r2SCAN+rVV10 predicts that C7H14INaO6 [C222_1] has a bulk modulus divided by modulus of rigidity of 2.84, a speed of sound (longitudinal) of 3.16 km/s, a transverse speed of sound of 1.55 km/s, a mean sound velocity v_m of 1.74 km/s, a T_Debye of 238 K and a minimum lattice thermal conductivity κ_min of 0.74 W/(m K).
r²SCAN predicts that MgSr2F6 [I4/mmm] has a bulk modulus divided by modulus of rigidity of 2.10, a speed of sound (longitudinal) of 5.20 km/s, a transverse speed of sound of 2.81 km/s, a mean sound velocity v_m of 3.13 km/s, a T_Debye of 394 K and a minimum lattice thermal conductivity κ_min of 1.1 W/(m K).
r²SCAN predicts that In2H3P3O9 [P6_3/m] has a bulk modulus divided by modulus of rigidity of 1.46, a speed of sound (longitudinal) of 3.40 km/s, a transverse speed of sound of 2.03 km/s, a mean sound velocity v_m of 2.25 km/s, a T_Debye of 280 K and a minimum lattice thermal conductivity κ_min of 0.73 W/(m K).
r²SCAN predicts that AlY2Ge3 [Pnma] (remark: metallic, and in good metals electrons carry most of the heat) has a bulk modulus divided by modulus of rigidity of 1.74, a speed of sound (longitudinal) of 4.98 km/s, a transverse speed of sound of 2.84 km/s, a mean sound velocity v_m of 3.16 km/s, a T_Debye of 340 K and a minimum lattice thermal conductivity κ_min of 0.78 W/(m K).